1. monoclinic In$_2$K$_2$Te$_3$ in #12: r2SCAN+rVV10 nearest neighbours (In–In) 2.77 Å, nearest neighbours (In–Te) 2.85 Å, nearest neighbours (K–Te) 3.51 Å
2. orthorhombic Al$_3$Ga$_8$Y$_3$ in #71: r2SCAN meta-GGA nearest neighbours (Ga–Ga) 2.50 Å, nearest neighbours (Ga–Al) 2.62 Å, nearest neighbours (Y–Ga) 3.06 Å
3. Ca2PaNpO8 in P2/m: r2SCAN meta-GGA nearest neighbours (Np–O) 1.94 Å, nearest neighbours (Pa–O) 2.09 Å, nearest neighbours (Ca–O) 2.35 Å
4. LiBaPu2Br8 in P2/m: r2SCAN+rVV10 nearest neighbours (Li–Br) 2.74 Å, nearest neighbours (Pu–Br) 2.91 Å, nearest neighbours (Ba–Br) 3.17 Å
5. Rb3LiCu2Cl8 in C2/m: r2SCAN+rVV10 nearest neighbours (Cu–Cl) 2.16 Å, nearest neighbours (Li–Cl) 2.54 Å, nearest neighbours (Rb–Cl) 3.13 Å
6. triclinic InMnF$_4$ in #2: r2SCAN+U nearest neighbours (Mn–F) 2.06 Å, nearest neighbours (In–F) 2.14 Å
7. orthorhombic AuLaCa$_2$ in #62: r2SCAN meta-GGA nearest neighbours (La–Au) 3.01 Å, nearest neighbours (Ca–Au) 3.03 Å
8. tetragonal AuPt$_4$Pd$_5$ in #123: r2SCAN meta-GGA nearest neighbours (Pd–Pt) 2.77 Å, nearest neighbours (Au–Au) 2.78 Å
9. Ti3PdO in Pm-3m: r2SCAN meta-GGA nearest neighbours (Ti–O) 2.04 Å, nearest neighbours (Ti–Pd) 2.89 Å
10. orthorhombic NiFe$_3$As$_2$ in #26: r2SCAN meta-GGA nearest neighbours (Ni–As) 2.34 Å, nearest neighbours (Fe–As) 2.40 Å
11. C9H12BIO5 in P-1: r2SCAN+rVV10 nearest neighbours (H–O) 0.98 Å, nearest neighbours (C–H) 1.08 Å, nearest neighbours (B–O) 1.35 Å, nearest neighbours (C–O) 1.35 Å, nearest neighbours (C–C) 1.39 Å, nearest neighbours (C–I) 2.11 Å
12. Rb2VSe2S in C2/m: r2SCAN+rVV10 nearest neighbours (V–S) 2.23 Å, nearest neighbours (V–Se) 2.27 Å, nearest neighbours (Rb–Se) 3.37 Å
13. K3Pr2SmSe6 in C2/m: r2SCAN+rVV10 nearest neighbours (Sm–Se) 2.94 Å, nearest neighbours (Pr–Se) 2.99 Å, nearest neighbours (K–Se) 3.28 Å
14. orthorhombic NiBaF$_4$ in #36: r2SCAN+U nearest neighbours (Ni–F) 1.95 Å, nearest neighbours (Ba–F) 2.62 Å
15. trigonal Cu$_2$Mg$_2$Sr$_3$Sb$_4$ in #164: r2SCAN+rVV10 nearest neighbours (Cu–Sb) 2.64 Å, nearest neighbours (Mg–Sb) 2.81 Å, nearest neighbours (Sr–Sb) 3.34 Å
16. monoclinic Cu$_4$Ni$_2$La$_3$ in #12: r2SCAN meta-GGA nearest neighbours (Ni–Cu) 2.43 Å, nearest neighbours (La–Ni) 3.08 Å